First-principles data

Ti2Ni7 (space group C2/m); SevenNet-l3i5 (machine-learned potential) (remark: without LO-TO splitting); highest zone-center phonon frequency: 388 cm⁻¹